| formula | symmetry | theory | r2SCAN gap with the coupling [eV] |
|---|---|---|---|
| Ag2Se2O7 | P2_1/c, no. 14 | r2SCAN+SOC | 0.71 |